First-principles data

| Crystal | System | Theory | Remark | Height-matched single-line IR intensity gained per simulation cell [km/mol] |
|---|---|---|---|---|
| Q³ α-cristobalite SiO2(101) surface (4.9 SiOH nm⁻²) | gain peak (mostly the antisymmetric deformation of CH3 bonded to O) in the infrared difference spectrum (after less before, reacting groups only, field normal to the surface, 20 cm-1 line width) of the step O-H* + Hf(OMe)4 → O-Hf(OMe)3* + MeOH, 1.6 nm² surface cell | r2SCAN+rVV10 | not checked against measurements; the product may have lower forms | 8.5 |
| clean Si(001)-2×1 | gain peak (mostly the Si-H stretch of SiH bonded to C and two Si) in the infrared difference spectrum (after less before, reacting groups only, field normal to the surface, 20 cm-1 line width) of the step SiH2Cl2(g) → SiHCl2* + H* (at the two atoms of one dimer (bare Si and bare C)), 2.4 nm² cell | r2SCAN+rVV10 | not checked against measurements; this method's intensities are noisy on Si and Ge, and weak ones by twofold or more; the product may have lower forms | 11 |
| β-Si3N4(0001) surface terminated with 6.0 NH2 and 6.0 NH per nm² | gain peak (mostly the symmetric C-H stretch of CH3 bonded to Si) in the infrared difference spectrum (after less before, reacting groups only, field normal to the surface, 20 cm-1 line width) of the step N-H* + SiMe3(NMe2) → N-SiMe2(NMe2)* + CH4, 1.5 nm² surface cell | r2SCAN+rVV10 | not checked against measurements; the product may have lower forms | 8.0 |
| α-Al2O3(0001) (hydroxylated, bridging OH: 15.3 nm⁻²) | gain peak (mostly the O-C stretch of CH3 bonded to O) in the infrared difference spectrum (after less before, reacting groups only, field normal to the surface, 20 cm-1 line width) of the step O-H* + Hf(MeCp)2Me(OMe) → O-Hf(MeCp)2(OMe)* + CH4, 1.4 nm² surface cell | r2SCAN+rVV10 | not checked against measurements; the product may have lower forms | 43 |